DFT results

Compound & Case & Functional & Remark & Result \\
\hline
a-InGaZnO4 cooled at a rate of 3 × 10¹² K/s & Zn atom (bonded to 4 O; 2.96 Å from the defect) at an O vacancy holding one H (charge +1; as H on metal; the missing O was bonded to 3 Ga; nearest metals Ga at 1.6 Å, Ga at 2.1 Å, Ga at 2.7 Å, Ga at 2.8 Å and In at 3.3 Å) & HSE06 on r²SCAN geometries & such values missed their lab check; a learned potential made the glass; includes a lasting rearrangement of the glass & ⁶⁷Zn quadrupole coupling constant (C_Q) 13.9 MHz \\
amorphous In-Ga-Zn oxide (In:Ga:Zn = 5:1:6) & Zn atom (bonded to 4 O; 3.50 Å from the defect) at an O vacancy holding two H (charge 0; as two H on metals; the missing O was bonded to 2 In and 1 Ga; nearest metals Ga at 1.8 Å, In at 2.1 Å, Zn at 3.0 Å, In at 3.2 Å and Zn at 3.4 Å) & HSE06 on r²SCAN geometries & such values missed their lab check; a learned potential made the glass; includes a lasting rearrangement of the glass & ⁶⁷Zn quadrupole coupling constant (C_Q) -20.7 MHz \\
amorphous oxide with a metal composition of In:Ga:Zn = 2:1:2 & Zn atom (with a share of the trapped electrons; neighbours O at 1.99, 2.06 and 2.14 Å; nearest metal Zn at 2.50 Å; 1.78 Å from the defect) at an O vacancy (charge 0; the missing O was bonded to 1 In, 1 Ga and 2 Zn; nearest metals Zn at 1.6 Å, Ga at 1.8 Å, Zn at 1.8 Å, In at 2.9 Å and Zn at 3.4 Å) & HSE06 on r²SCAN geometries & such values missed their lab check; a learned potential made the glass & ⁶⁷Zn quadrupole coupling constant (C_Q) 21.1 MHz; EFG tensor asymmetry 0.45 \\
amorphous In-Ga-Zn oxide (In:Ga:Zn = 2:1:1) & Zn atom (bonded to 4 O; 3.83 Å from the defect) at interstitial H (charge -1; as a hydroxyl; nearest metals In at 2.6 Å, In at 2.7 Å, Zn at 2.8 Å, Ga at 2.8 Å and Zn at 3.2 Å) & HSE06 on r²SCAN geometries & such values missed their lab check; a learned potential made the glass; it may ionize in a larger cell; metals trap two of the electrons, and in HSE06 such forms are almost never as stable as charge +1 & ⁶⁷Zn quadrupole coupling constant (C_Q) 24.6 MHz \\
amorphous In-Zn-O with In:Zn = 1:3 & Zn atom (with a share of the trapped electrons; neighbours O at 1.95, 2.04 and 2.11 Å; nearest metal Zn at 2.48 Å; 1.89 Å from the defect) at an O vacancy holding one H (charge -1; as H on metal; the missing O was bonded to 1 In and 3 Zn; nearest metals Zn at 1.9 Å, Zn at 2.0 Å, Zn at 2.1 Å, In at 2.1 Å and Zn at 3.0 Å) & LAK on r²SCAN geometries & such values missed their lab check; a learned potential made the glass; it may ionize in a larger cell; metals trap two of the electrons, and in HSE06 such forms are almost never as stable as charge +1 & ⁶⁷Zn quadrupole coupling constant (C_Q) 15.2 MHz; EFG tensor asymmetry 0.75 \\
amorphous oxide with a metal composition of In:Ga:Zn = 1:3:2 & Zn atom (bonded to 4 O; 3.03 Å from the defect) at interstitial H (charge +1; as a hydroxyl; nearest metals Zn at 2.5 Å, In at 2.7 Å, Zn at 2.8 Å, Ga at 3.0 Å and Zn at 3.0 Å) & r²SCAN & such values missed their lab check; a learned potential made the glass & ⁶⁷Zn quadrupole coupling constant (C_Q) 18.9 MHz; EFG tensor asymmetry 0.00 \\
amorphous In-Ga-Zn oxide (In:Ga:Zn = 1:3:6) & Zn atom (bonded to 4 O; 3.76 Å from the defect) at an O vacancy holding one H (charge +1; as H on metal; the missing O was bonded to 1 In, 1 Ga and 2 Zn; nearest metals Ga at 1.9 Å, Zn at 2.0 Å, Zn at 2.4 Å, In at 2.8 Å and Zn at 3.6 Å) & LAK on r²SCAN geometries & such values missed their lab check; a learned potential made the glass & ⁶⁷Zn quadrupole coupling constant (C_Q) 18.2 MHz \\
amorphous In-Zn-O with In:Zn = 1:1 & Zn atom (bonded to 3 O; to 4 O without the defect; 2.72 Å from the defect) at interstitial H (charge -1; as a hydroxyl; nearest metals In at 2.6 Å, In at 2.6 Å, Zn at 2.7 Å, In at 2.7 Å and Zn at 2.7 Å) & LAK on r²SCAN geometries & such values missed their lab check; a learned potential made the glass; the structure isn't a minimum in HSE06; it may ionize in a larger cell; metals trap two of the electrons, and in HSE06 such forms are almost never as stable as charge +1; includes a lasting rearrangement of the glass & ⁶⁷Zn quadrupole coupling constant (C_Q) 50.7 MHz \\